[scalar-relativistic r2SCAN] pair of neutral He and Ar atoms in vacuum, energies in the center-of-mass system, classical scattering by the repulsive branch of the lowest state identified (remark: this method missed its lab check on noble gases' repulsion below 80 eV): cross section for momentum transfer at an energy of 100 eV = 1.28 Å², cross section for momentum transfer at an energy of 300 eV = 0.565 Å², cross section for momentum transfer at an energy of 1000 eV = 0.190 Å², cross section for momentum transfer at an energy of 3000 eV = 0.0552 Å²
[scalar-relativistic MP2] pair of neutral P and Sn atoms in vacuum, energies in the center-of-mass system, classical scattering by the repulsive branch of the lowest state identified (remark: not checked against measurements): cross section for momentum transfer at an energy of 100 eV = 4.00 Å², cross section for momentum transfer at an energy of 300 eV = 2.41 Å², cross section for momentum transfer at an energy of 1000 eV = 1.27 Å², cross section for momentum transfer at an energy of 3000 eV = 0.608 Å²
[scalar-relativistic ωB97M-V] pair of neutral Sb and Re atoms in vacuum, energies in the center-of-mass system, classical scattering by the repulsive branch of the lowest state identified (remark: not checked against measurements): cross section for momentum transfer at an energy of 100 eV = 5.71 Å², cross section for momentum transfer at an energy of 300 eV = 3.68 Å², cross section for momentum transfer at an energy of 1000 eV = 2.11 Å², cross section for momentum transfer at an energy of 3000 eV = 1.19 Å²
[scalar-relativistic PBE0] pair of neutral Zn and Ru atoms in vacuum, energies in the center-of-mass system, classical scattering by the repulsive branch of the lowest state identified (remark: not checked against measurements): cross section for momentum transfer at an energy of 100 eV = 4.11 Å², cross section for momentum transfer at an energy of 300 eV = 2.57 Å², cross section for momentum transfer at an energy of 1000 eV = 1.42 Å², cross section for momentum transfer at an energy of 3000 eV = 0.778 Å²